Simulation summary

Si: the Si(001) surface with 1 B, 1 Ge and 1 Si added, structure 622a3e | PBEsol | energy difference ΔE with respect to the starting configuration: 0.05 eV
Al2O3: α-Al2O3 with 1 Hf, 2 O and 1 H added, and 1 Al removed, in charge state +2, structure 66a205 | PBEsol | energy difference ΔE with respect to the starting configuration: -0.57 eV
HfO2: monoclinic HfO2 with 1 Ag, 1 F and 1 H added, in charge state +2, structure f63fd0 | PBEsol | energy difference ΔE with respect to the starting configuration: -1.12 eV
SiO2: α-quartz with 1 N and 1 O added, structure 6d161e | PBEsol | energy difference ΔE with respect to the starting configuration: -0.69 eV
Ge: the Ge(001) surface with 3 O and 1 P added, structure 2a28c8 | r²SCAN | energy difference ΔE with respect to the starting configuration: -0.67 eV
MoS2: monolayer MoS2 with 2 C and 1 O added, and 2 S removed, structure 2b6597 | PBEsol | energy difference ΔE with respect to the starting configuration: -1.72 eV
GaN: GaN with 2 C added and 1 N removed, structure e9518c | PBEsol | energy difference ΔE with respect to the starting configuration: -0.09 eV
AlN: AlN with 1 Sc and 2 H added, and 1 Al removed, in charge state +2, structure 8a1606 | PBEsol | energy difference ΔE with respect to the starting configuration: -0.04 eV
SiC: 4H-SiC with 2 Al and 1 C added, and 3 Si removed, in charge state −2, structure fa9a1e | PBEsol | energy difference ΔE with respect to the starting configuration: 0.01 eV
Cu: the Cu(111) surface with 1 F and 2 S added, structure d7359c | r²SCAN | energy difference ΔE with respect to the starting configuration: -1.00 eV
In2O3: In2O3 with 2 Sn added and 3 In removed, in charge state −1, structure af1461 | PBEsol | energy difference ΔE with respect to the starting configuration: -0.25 eV